Within r²SCAN, a Ga atom (bonded to 4 O; 3.14 Å from the defect) at an O vacancy with one H 4.1 Å away (charge +1; as H on metal; the missing O was bonded to 3 Ga; the metals nearest to the vacant site are Ga at 2.2 Å, Ga at 2.6 Å, Ga at 2.9 Å, Ga at 3.1 Å and Ga at 3.1 Å) in a-In-Ga-O (cation ratio In:Ga = 1:5) (remark: such values missed their lab check; a learned potential made the glass) is found to have a ⁷¹Ga quadrupole coupling constant (C_Q) of 19.0 MHz and a η$_Q$ of 0.35.

Within r²SCAN, Mn diffusion via vacancies in hexagonal Ti$_2$AlN (#194) (substituting for Al, as a complex with a vacant Al site) (remark: not checked against measurements; activation energies built on it missed their lab check) is found to have a barrier to migration parallel to the (001) plane of 0.78 eV and a maximum saddle-point energy of the dopant-moving jumps, with the lowest dopant–vacancy pair as zero of 0.75 eV.

Within r2SCAN molecular dynamics, one impact of a neutral 25 eV Xe atom on Si(100)-(2×1), with one F on each dimer atom (incident along the normal, on a line that passes 1.31 Å from Si 2.5 Å below the top and 0.63 Å from Si 3.9 Å below the top, slab at 0 K, depths below the host's highest atom, negative above it) (remark: one trajectory, not a mean) is found to have a projectile depth after 67.5 fs of -0.63 Å, a projectile depth after 79.6 fs of 0.02 Å, a projectile depth after 96.1 fs of 0.79 Å, a projectile depth after 135.1 fs of 1.97 Å, a projectile depth after 297.1 fs of 3.50 Å and a projectile depth after 507.1 fs of 2.41 Å.

The Ti-N pair (Ti$_{Hf}$–N$_{O}$) in monoclinic HfO$_2$ (#14) (charge 0, spin 1/2, on the O site with 3 Hf at a mean 2.08 Å, about C1 symmetry, nucleus: Hf with 6 O at 2.02 to 2.27 Å and 1 N at 2.22 Å, 2.22 Å from the atom with the most spin) was studied in HSE (remark: this charge is never the stable one), where its spin density integrated over the atom's Voronoi cell equals -0.005 electrons and its d contribution to the site's PAW-sphere spin magnetisation equals -0.008 electrons.

Within CCSD(T)//ωB97X-D3(BJ), the gas-phase dissociation HNsBu2 → CH3CH2CHNHCH(CH3)CH2CH3 + CH3 (parent molecule: di-sec-butylamine) (remark: not checked against measurements) is found to have a bond dissociation energy at 0 K of 3.44 eV.

The etch step (*O)3Si(NH2) + HCl(g) → (*O)3SiCl + NH3(g) (HCl replacing NH2) on (101) surface of α-cristobalite SiO$_2$ with a single-silanol density of 4.9 nm⁻² (1.63 nm² slab model) was studied in HSE06-D3(BJ)//r2SCAN+rVV10 with a CCSD(T) cluster correction (remark: not checked against measurements; a proton is already shared or passed in the adsorbed state), where its adsorption energy ΔE$_{ads}$ of the unreacted species (more negative = more strongly bound) equals -0.68 eV.

Within GGA-PBEsol, polar orthorhombic (Pca21) HfO$_2$ with Sc on 6.25% of the cation sites and H on 3.12% of the anion sites (stress-free, one Hf$_{30}$Sc$_2$O$_{62}$H$_2$ SQS, monodomain, 1 = long axis, 3 = polarization direction with fluorite as the nonpolar reference) (remark: not checked against measurements) is found to have an elastic stiffness constant C$_{44}$ of 86 GPa, an elastic stiffness constant C$_{55}$ of 89 GPa and an elastic stiffness constant C$_{66}$ of 126 GPa.

Within harmonic transition-state theory on rev-vdW-DF2, Ir(CH$_2$CHCH$_2$)* + H* -> Ir* + CH$_3$CHCH$_2$* on iridium(100) (remark: this method missed its lab check on barriers; the saddle is only one stage's, and another may be higher; DFT didn't follow the whole path; an earlier saddle may be higher) is found to have a log10 of the forward reaction rate per site in s⁻¹ at unit coverages and 200 °C of 1.0, a log10 of the forward reaction rate per site in s⁻¹ at unit coverages and 300 °C of 3.0, a log10 of the forward reaction rate per site in s⁻¹ at unit coverages and 400 °C of 4.5 and a base-10 logarithm of the per-site reverse rate constant in s⁻¹ at 300 °C and unit coverages of 8.3.

The Mg-Ge pair (Mg$_{Al}$–Ge$_{Al}$) in α-Al$_2$O$_3$ (charge +1, spin 1/2, about C1 symmetry, nucleus: O with 3 Al at 1.85 to 2.22 Å and 1 Mg at 2.01 Å, with the most spin) was studied in HSE (remark: HSE06, which gave the structure, may spread the hole too far), where its ¹⁷O Fermi contact term equals -40.2 MHz, its uniaxial hyperfine constant b of the oxygen-17 nucleus (A∥ = a + 2b) equals -107 MHz, its ¹⁷O quadrupole coupling constant equals -12.6 MHz, its quadrupolar asymmetry parameter η$_Q$ equals 0.12, its spin density integrated over the atom's Voronoi cell equals 0.680 electrons and its integrated s spin density inside the atomic PAW sphere equals 0.010 electrons.

The Sc-Fe pair (Sc$_{Ga}$–Fe$_{Ga}$) in hexagonal GaN (charge 0, spin 5/2, about C1 symmetry, nucleus: Sc with 4 N at 2.05 to 2.07 Å, part of the defect, 3.21 Å from the atom with the most spin) was studied in r2SCAN on HSE06 geometries (remark: transition-metal guests' couplings missed their lab check), where its isotropic ⁴⁵Sc hyperfine coupling constant A$_{iso}$ equals 4.83 MHz and its ⁴⁵Sc dipolar hyperfine coupling constant T (A$_∥$ = a$_{iso}$ + 2T) equals -0.57 MHz.

The band of the symmetric Ru-F stretch of F bonded to three Ru (2 modes per cell) at the reacting site after the step WF5* → WF4* + F* (earlier: WF6 dissociates at its bond to F) on bare Ru(0001) (1.0 nm² cell) was studied in r2SCAN+rVV10 (remark: such values missed their lab check in r2SCAN+rVV10; the product may have lower forms), where its intensity-weighted centroid of the harmonic frequencies equals 383 cm^-1.

a free-standing (211) slab of antipolar orthorhombic (Pbca) ZrO$_2$ with 5 cation layers (planes indexed in a 10.1 × 5.3 × 5.1 Å lattice, strained by -3% along both in-plane axes, bare surfaces) was studied in one-shot HSE06 on r2SCAN+rVV10 orbitals and geometries (remark: not checked against measurements; the k-mesh can miss a band edge), where its electron affinity from the bulk CBM, averaged over both surfaces equals 2.21 eV.

4-layer GaSe in the AbbA-BaaB-AccA-CaaC stacking order (stacking notation starts at the bottom, capitals mark anions) was studied in r2SCAN+rVV10 (remark: not checked against measurements), where its mean electrostatic potential at the atomic positions in layer 2 referenced to that in layer 1 (bottom layer counted first) equals 8.3 mV, its interlayer charge transfer (electrons moving from layer 1 up to layer 2) equals -0.07 ×10¹² cm⁻², its mean electrostatic potential at the atomic positions in layer 3 referenced to that in layer 2 (bottom layer counted first) equals -18.7 mV, its interlayer charge transfer (electrons moving from layer 2 up to layer 3) equals 0.65 ×10¹² cm⁻², its mean electrostatic potential at the atomic positions in layer 4 referenced to that in layer 3 (bottom layer counted first) equals -7.4 mV and its interlayer charge transfer (electrons moving from layer 3 up to layer 4) equals 0.04 ×10¹² cm⁻².

Within optB86b-vdW, ZrSSe (Se/Zr/S, bottom to top) atop monolayer SnSe$_2$, AbC AcB stacking (sites labeled bottom to top, uppercase for anions and lowercase for cations, strained to the same lattice parameter) (remark: not checked against measurements; sensitive to the choice of valence shells) is found to have a d$_{int}$ (distance between the layers' facing atomic planes) of 3.098 Å.

gaseous Hf(SiMe3)(OMe)3 (name: trimethoxo(trimethylsilyl)hafnium) was studied in binary-encounter-Bethe (BEB) theory on G0W0 levels//ωB97X-D3(BJ) (remark: not checked against measurements), where its electron-impact TICS at 8 eV equals 0.0533 Å², its electron-impact TICS at 10 eV equals 0.653 Å², its electron-impact TICS at 12 eV equals 2.26 Å², its electron-impact TICS at 15 eV equals 5.79 Å², its electron-impact TICS at 20 eV equals 13.4 Å² and its electron-impact TICS at 30 eV equals 23.9 Å².

An ordered monolayer of the carboxylic acid C8H8O2 (R-COOH → RCOO* + ½ H2, R = benzyl) on pristine RuAl(110) (coverage 3.19 molecules nm⁻², 2 per surface cell) was studied in r2SCAN+rVV10 on rev-vdW-DF2 geometries (remark: not checked against measurements; r2SCAN+rVV10's magnetism here may be an artefact; a ring has leant over, and binds through its carbons), where its energy of reaction per attached molecule starting from the unfunctionalised substrate and the gas (negative if downhill) equals -2.25 eV.

Within PBEsol on HSE06 geometries, Ga on In's site next to N on O's site in bixbyite In2O3 (Ia-3) (charge +3, spin 1, on the In site with 6 O at a mean 2.19 Å, about C1 symmetry, nucleus: In with 6 O at 2.09 to 2.48 Å, 3.36 Å from the atom with the most spin) (remark: the ground state is unsure; the isotropic part lacks core polarization) is found to have an indium-115 isotropic HFC constant of 12.4 MHz and an axial component of the ¹¹⁵In hyperfine tensor, (A∥ − a$_{iso}$)/2 of 3.37 MHz.

Within r2SCAN with semicore states, a Ga atom (bonded to 5 O at 1.85 to 1.97 Å) in amorphous Ga-Zn oxide (Ga:Zn = 2:1) (defect-free, quenched sample 8) (remark: such values missed their lab check; a learned potential made the glass) is found to have a ⁷¹Ga quadrupole coupling constant (C_Q) of -11.8 MHz.

The Mg-La pair (Mg$_{Hf}$–La$_{Hf}$) in HfZrO$_4$ (#7) (polar orthorhombic phase, Hf and Zr in alternate (001) planes, charge 0, spin 1/2, about C1 symmetry, nucleus: La with 8 O at 2.20 to 2.98 Å, part of the defect, 4.46 Å from the atom with the most spin) was studied in PBEsol on HSE06 geometries (remark: a lower, rearranged state exists), where its spin density integrated over the atom's Voronoi cell equals 0.001 electrons.

Within r²SCAN, a Zn atom (bonded to 4 O; 3.65 Å from the defect) at an O vacancy with one H 2.7 Å away (charge -1; as H on metal; the missing O was bonded to 1 In, 1 Ga and 1 Zn; the metals nearest to the vacant site are Ga at 1.6 Å, Zn at 1.7 Å, In at 2.3 Å, Zn at 3.2 Å and Zn at 3.7 Å) in amorphous In-Ga-Zn-O (In:Ga:Zn = 5:1:6) (remark: such values missed their lab check; a learned potential made the glass; it may ionize in a larger cell; metals trap two of the electrons, and in HSE06 such forms are almost never as stable as charge +1) is found to have a ⁶⁷Zn quadrupole coupling C_Q (eQV_zz/h) of -16.6 MHz and a η$_Q$ of 0.57.

Within RPBE, a single Mn atom adsorbed on Pt(100) (remark: the same calculation in r2SCAN+rVV10 missed its lab check on barriers) is found to have a hopping diffusion barrier E$_{hop}$ along the lowest-barrier direction of 0.827 eV and an E$_{exch}$, barrier for swapping with a top-layer atom of 0.544 eV.

Within HSE, an O vacancy with 2 N in place of 2 O beside it near the interface of amorphous HfO$_2$ on amorphous In$_3$GaZn$_2$O$_8$ (a-HfO$_2$ side of interface 1, d = 0.1 Å) (remark: one site in one model; involves a charge at which two N have bonded as N2 or its anion; the defect moves or rebonds away from this site) is found to have a total spin moment in charge state +6 of 0.00 μ_B.

Within HSE06 on r2SCAN geometries, an O atom (bonded to 2 In and 1 Ga; 3.72 Å from the defect) at an O vacancy (charge 0; the missing O was bonded to 1 In and 2 Ga; nearest metals In at 1.7 Å, Ga at 1.8 Å, Ga at 2.8 Å, Ga at 3.1 Å and In at 3.3 Å) in a-In-Ga-O (cation ratio In:Ga = 1:2) (remark: such values missed their lab check; a learned potential made the glass; includes a lasting rearrangement of the glass) is found to have a ¹⁷O quadrupole coupling constant (C_Q) of 6.14 MHz.

Within HSE06 ΔSCF on r2SCAN+rVV10 geometries, an N atom (in a molecule with no bond to the surface; bonded to 2 C and Ti; accepting an H bond from N; one of 4 alike) of intact adsorbed Ti(NMe2)4 on β-Si3N4(0001) with 6.0 NH2 and 6.0 NH per nm² (coverage 0.67 per nm²) (remark: not checked against measurements) is found to have a N 1s BE shift (ref. N bonded to 2 C and Ti in TDMAT gas) of -0.65 eV.